crystal	system	theory	length of the new Al-F bond in the product [Å]
bare α-Al2O3(1-102)	etch step *AlF2 + HF(g) → *AlF2-F + H (on 1 O), where F is shared with Al (HF splitting its H-F bond; once the site has reacted with 2 HF), 1.22 nm² cell	r2SCAN+rVV10	1.94